DFT results

Compound; Symmetry; System; Method; Remark; Result
Ba3SrNb2O9; P-3m1; +1% uniaxial strain along [11-20]; HSE06 hybrid DFT; -; calculated smallest direct gap 4.468 eV
Cd1 Sb2 Sr2; Cmc2_1; -; DFT (PBEsol); without LO-TO splitting; top optical phonon 154 cm-1
Au1 C1 Hf2; R3m; cell parameters taken from Nb2AuC; r2SCAN meta-GGA; -; phonon-limited resistivity at 300 K 52.9 μΩ cm
B2 CoAl; Pm-3m; -; HSE06 hybrid DFT; without LO-TO splitting; top optical phonon 341 cm-1